With PBE, we obtain for Co$_3$InPbS$_2$ in R$\bar{3}$m (remark: doubtful: the gap is so narrow that the bands may be inverted) an electron effective mass of 1.58 m_0.
Calculations on CdSc$_2$S$_4$ in Fd$\bar{3}$m with PBEsol yield an electron effective mass of 0.24 m_0.